DFT results

* BaMg2S2Se [Immm], +1.5% strain applied along the [001] axis: HSE06 hybrid DFT computed Eg 2.76 eV
* ordered Sc0.6Al0.4N [Immm]: r2SCAN meta-GGA computed Eg 0.98 eV
* S2Se2SnTi [P-3m1], constrained to the TiPtS2Se2 lattice: revTPSS computed Eg 0.00 eV
* diyttrium carbide electride [R-3m], +0.8% (0001) biaxial strain: HSE06 hybrid DFT computed Eg 0.00 eV [experimental value: unstrained Y2C (R-3m): band gap 0 eV (metallic, no gap)]